We ran r2SCAN+rVV10 on the reaction O-Y(C5H5)2* + H2O → O-Y(C5H5)(OH)* + CpH (co-reactant's ligand exchange; following O-H* + YCp3 → O-Y(C5H5)2* + CpH; the grafted Y is bonded to one O and one OH of the surface) on α-cristobalite SiO₂(101) surface with 4.9 single silanol groups/nm² (calculated in a cell of 1.63 square nanometers) and found that its highest occupied level of the slab (before the step, relative to vacuum) is -5.62 eV, its lowest unoccupied level of the slab (before the step, relative to vacuum) is -1.59 eV, its change in the cell's outward dipole (at the transition state, from the surface before the step) is 0.72 e Å and its Hirshfeld charge of the reacting Y atom (at the transition state) is 0.76 e.